r2SCAN predicts that ordered Sr0.25Ca0.75Au2Al (space group No. 44) has an average bond length from Sr to its 8 closest atoms of 3.244 Å.
r2SCAN gives ordered Ba0.5Sr0.5Cu3O4 (space group No. 71) an average bond length from Sr to its 8 closest atoms of 2.653 Å.